DFT results

crystal & space group & system & method & result \\
\hline
tetragonal Fe-Rh-In compound FeRh2In & P4/mmm, #123 & uniaxially strained by -3% along [100] & r2SCAN & N(E) within ~0.2 eV of E_F 0.439 states/eV per atom; avg. Fermi velocity v_F 4.262 10⁵ m/s; spin polarization ratio near the Fermi energy -28.82 %; max. atomic spin moment m_s 3.468 Bohr magnetons; total energy per atom referenced to zero strain 2.169 meV/atom; σ_uniaxial (tensile > 0) -3.301 GPa \\
cubic Ag-In compound AgIn2 & Fm-3m, #225 & fixed CuIn2 cell & r2SCAN & N(E) within ~0.2 eV of E_F 0.300 states/eV per atom; avg. Fermi velocity v_F 13.69 10⁵ m/s \\
tetragonal SrCu2GeP & I4mm, #107 & - & optB88-vdW & N(E) within ~0.2 eV of E_F 0.251 states/eV per atom \\
tetragonal lanthanum silver mercury silicide (LaAg2HgSi) & I4mm, #107 & - & HSE06 & N(E) within ~0.2 eV of E_F 0.349 states/eV per atom \\
CsCl-type CoAl & - & [110], [001] shear strain component = +1.2% & PBEsol & N(E) within ~0.2 eV of E_F 0.484 states/eV per atom; avg. Fermi velocity v_F 3.094 10⁵ m/s; total energy per atom referenced to zero strain 0.779 meV/atom; shear stress 1.844 GPa \\
tetragonal zirconium nickel phosphide (ZrNi2P2) & I4/mmm, #139 & (100) in-plane biaxial strain of +1% & r2SCAN & N(E) within ~0.2 eV of E_F 0.371 states/eV per atom; total energy per atom referenced to zero strain 2.833 meV/atom; mean in-plane stress (negative in compression) 3.275 GPa \\
AgAl5 & P-62m & - & HSE06 & N(E) within ~0.2 eV of E_F 0.354 states/eV per atom \\
orthorhombic Pd-Au-Cu-Zn compound PdAuCuZn & Pmmm, #47 & - & rMS-RPBEl & N(E) within ~0.2 eV of E_F 0.186 states/eV per atom; avg. Fermi velocity v_F 7.363 10⁵ m/s \\